triclinic AuGaBrI₃ (P1) was studied in rVV10, where its electron effective mass equals 0.33 m_e.